DFT results

CrSi2 (chromium disilicide) in P6222, C40-type, [2-1-10] tensile loading, transverse and shear stresses relaxed | r²SCAN | length of the most stretched Cr–Si bond at 12.5% tensile strain: 2.782 angstrom | length of the most stretched Cr–Si bond at 15% tensile strain: 2.838 angstrom | length of the most stretched Cr–Si bond at 17.5% tensile strain: 2.897 angstrom | length of the most stretched Cr–Si bond at 20% tensile strain: 2.957 angstrom | length of the most stretched Cr–Si bond at 22.5% tensile strain: 3.024 angstrom